With DFT (PBEsol), we obtain for neutral carbon in an interstitial position in Ca₂PtNi₃ (space group R3̄m) (24-atom cell, from the pure elements) a formation energy of 0.24 eV.